First-principles data

| formula | system | theory | result |
|---|---|---|---|
| gaseous ZrCl4(PMe3) | - | PBE0-D3(BJ) | molecular dipole moment 6.43 D; E<sub>HOMO</sub> -7.62 eV; computed HOMO–LUMO gap 5.39 eV; ZPE correction to the electronic energy 313.5 kJ mol⁻¹; S⦵(298 K) 521 J/(mol K); wavenumber of the strongest IR-active mode in the harmonic approximation 393 cm-1 |
| gaseous Zn2(C7H14NS2)4 (C7H14NS2 has SMILES CCCCCCNC(=S)[S-]) | from the crystal with space group P-1, 1 formula unit per primitive cell | rev-vdW-DF2 | electric dipole moment 0.00 D; Zn-S bond length (avg.) 2.376 angstrom |
| isolated He⁰–Pb⁰ atom pair | lowest electronic state located, positive if the negative end points away from Pb | scalar-relativistic r2SCAN | dipole moment at a separation of 0.8 Å -2.31 D; dipole moment at a separation of 0.9 Å -2.55 D; dipole moment at a separation of 1 Å -2.46 D; dipole moment at a separation of 1.1 Å -2.24 D; dipole moment at a separation of 1.2 Å -1.99 D; dipole moment at a separation of 1.3 Å -1.74 D |
| gaseous GaMe(OH)2 | - | PBE0-D3(BJ) | molecular dipole moment 2.36 D; E<sub>HOMO</sub> -8.51 eV; computed HOMO–LUMO gap 7.74 eV; ZPE correction to the electronic energy 166.2 kJ mol⁻¹; S⦵(298 K) 341 J/(mol K); wavenumber of the strongest IR-active mode in the harmonic approximation 335 cm-1 |
| gaseous AlMe2 | name: dimethylaluminium | ωB97M-V without VV10//ωB97X-D3(BJ) | electric dipole moment 0.24 D |
| isolated Rb⁰–Zr⁰ atom pair | lowest electronic state located, positive if the negative end points away from Zr | scalar-relativistic r2SCAN | dipole moment at a separation of 2.2 Å -3.95 D; dipole moment at a separation of 2.4 Å -4.91 D; dipole moment at a separation of 2.6 Å -5.58 D; dipole moment at a separation of 2.8 Å -5.97 D; dipole moment at a separation of 3 Å -6.14 D |
| gaseous Zr(C7H13N2)2(NEt2)2 (C7H13N2 has SMILES CN=C(C)C=C(C)[N-]C) | from the crystal with space group P21/c, 4 formula units per primitive cell | rev-vdW-DF2 | electric dipole moment 1.96 D; Zr-N bond length (avg.) 2.228 angstrom |
| isolated Ni⁰–Lu⁰ atom pair | lowest electronic state located, positive if the negative end points away from Lu | scalar-relativistic r2SCAN | dipole moment at a separation of 0.7 Å 5.24 D; dipole moment at a separation of 0.8 Å 4.23 D; dipole moment at a separation of 0.9 Å 3.11 D; dipole moment at a separation of 1 Å 3.12 D; dipole moment at a separation of 1.1 Å 3.13 D; dipole moment at a separation of 1.2 Å 3.06 D |
| gaseous Zr(C5H5)(NMe2)2Cl | from the crystal with space group P21/c, 4 formula units per primitive cell, hypothetical packing copied from the Ti analogue | rev-vdW-DF2 | electric dipole moment 3.29 D; Zr-Cl bond length (avg.) 2.432 angstrom; Zr-N bond length (avg.) 2.046 angstrom; Zr-C bond length (avg.) 2.538 angstrom |
| isolated Be⁰–Re⁰ atom pair | lowest electronic state located, positive if the negative end points away from Re | scalar-relativistic r2SCAN | dipole moment at a separation of 0.15 Å 0.35 D; dipole moment at a separation of 0.2 Å 0.42 D; dipole moment at a separation of 0.25 Å 0.90 D; dipole moment at a separation of 0.3 Å 1.11 D; dipole moment at a separation of 0.35 Å 1.29 D; dipole moment at a separation of 0.4 Å 1.42 D |
| gaseous [GeCl2]2 | - | PBE0-D3(BJ) | molecular dipole moment 1.14 D; E<sub>HOMO</sub> -7.93 eV; computed HOMO–LUMO gap 5.69 eV; ZPE correction to the electronic energy 14.1 kJ mol⁻¹; S⦵(298 K) 428 J/(mol K); wavenumber of the strongest IR-active mode in the harmonic approximation 247 cm-1 |
| gaseous Zr(NHtBu)4 | - | PBE0-D3(BJ) | molecular dipole moment 0.01 D; E<sub>HOMO</sub> -6.03 eV; computed HOMO–LUMO gap 5.66 eV; ZPE correction to the electronic energy 1441.3 kJ mol⁻¹; S⦵(298 K) 780 J/(mol K); wavenumber of the strongest IR-active mode in the harmonic approximation 1250 cm-1 |
| an isolated pair of neutral He and N atoms | lowest electronic state found, positive if the N end is positive | scalar-relativistic r2SCAN | dipole moment at a separation of 1.2 Å -1.55 D; dipole moment at a separation of 1.3 Å -0.91 D; dipole moment at a separation of 1.4 Å -0.76 D; dipole moment at a separation of 1.5 Å -0.61 D; dipole moment at a separation of 1.6 Å -0.48 D; dipole moment at a separation of 1.8 Å -0.28 D |
| isolated Xe⁰–Hf⁰ atom pair | lowest electronic state located, positive if the negative end points away from Hf | scalar-relativistic r2SCAN | dipole moment at a separation of 0.9 Å -3.94 D; dipole moment at a separation of 1 Å -3.17 D; dipole moment at a separation of 1.1 Å -2.11 D; dipole moment at a separation of 1.2 Å -1.29 D; dipole moment at a separation of 1.3 Å -1.03 D; dipole moment at a separation of 1.4 Å -0.40 D |
| gaseous WH(SiH3)Cp2 | - | ωB97X-D3(BJ) | electric dipole moment 3.85 D |
| gaseous IrH(C2H4)Cp(OH) | - | ωB97X-D3(BJ) | electric dipole moment 3.56 D |